{"compound": "F-43m GaP(100) on P42/nmc HfO2(001)", "method": "r²SCAN+rVV10 with HSE06 band edges", "VBM of GaP relative to HfO₂ [eV]": 4.07, "CBM of GaP relative to HfO₂ [eV]": -0.0173}
{"compound": "orthorhombic Sc₂Te₃(001)/rhombohedral BaTiO₃(112̄0) stack", "method": "r²SCAN+rVV10 with HSE06 band edges", "VBM of Sc₂Te₃ relative to BaTiO₃ [eV]": 3.11, "CBM of Sc₂Te₃ relative to BaTiO₃ [eV]": -0.223}
{"compound": "cubic SrF₂(110)/tetragonal AgAlS₂(103) stack, fit 3", "method": "r²SCAN+rVV10 with HSE06 band edges", "VBM of SrF₂ relative to AgAlS₂ [eV]": -2.23, "CBM of SrF₂ relative to AgAlS₂ [eV]": 3.64}
{"compound": "hexagonal BeO(101̄0)/cubic SrO(100) stack", "method": "r²SCAN+rVV10 with HSE06 band edges", "VBM of BeO relative to SrO [eV]": -1.36, "CBM of BeO relative to SrO [eV]": 3.46}
{"compound": "cubic LiCl(100)/c-BN(100) stack", "method": "r²SCAN+rVV10 with HSE06 band edges", "VBM of LiCl relative to BN [eV]": -2.28, "CBM of LiCl relative to BN [eV]": -0.177}
{"compound": "tetragonal SnF₄(001)/tetragonal CuInSe₂(110) stack", "method": "r²SCAN+rVV10 with HSE06 band edges", "VBM of SnF₄ relative to CuInSe₂ [eV]": -5.21, "CBM of SnF₄ relative to CuInSe₂ [eV]": -0.405}
{"compound": "Ia-3 In2O3(110) on Fm-3m ZrO2(110)", "method": "r²SCAN+rVV10 with HSE06 band edges", "VBM of In₂O₃ relative to ZrO₂ [eV]": -0.339, "CBM of In₂O₃ relative to ZrO₂ [eV]": -2.73}
{"compound": "cubic SrTiO₃(110)/rhombohedral SrCN₂(011̄2) stack, fit 2", "method": "r²SCAN+rVV10 with HSE06 band edges", "VBM of SrTiO₃ relative to SrCN₂ [eV]": -0.855, "CBM of SrTiO₃ relative to SrCN₂ [eV]": -1.93}
{"compound": "tetragonal SrWO₄(001)/tetragonal SrMoO₄(001) stack", "method": "r²SCAN+rVV10 with HSE06 band edges", "VBM of SrWO₄ relative to SrMoO₄ [eV]": -0.0934, "CBM of SrWO₄ relative to SrMoO₄ [eV]": 0.674}
{"compound": "matlockite-type PbBrF(001)/tetragonal AuI(001) stack, fit 2", "method": "r²SCAN+rVV10 with HSE06 band edges", "VBM of PbBrF relative to AuI [eV]": -2.39, "CBM of PbBrF relative to AuI [eV]": -1.23}
{"compound": "P63mc ZnO(0001)B on F-43m GaN(111)A", "method": "r²SCAN+rVV10 with HSE06 band edges", "VBM of ZnO relative to GaN [eV]": -0.287, "CBM of ZnO relative to GaN [eV]": -0.769, "measured": "the interface of GaN with ZnO: valence band offset = 0.8 eV (GaN's edge is the higher, (0001) face, after Ar+ sputtering, metallic Ga clusters present); the interface of ZnO with GaN: conduction band offset = 0.6 eV (in size, (0001) face, sputtered polycrystalline ZnO on GaN(0001), type II, higher oxygen, photoemission)"}
{"compound": "cubic RbCl(100)/cubic MgSe₂(100) stack", "method": "r²SCAN+rVV10 with HSE06 band edges", "VBM of RbCl relative to MgSe₂ [eV]": -2.10, "CBM of RbCl relative to MgSe₂ [eV]": 1.53}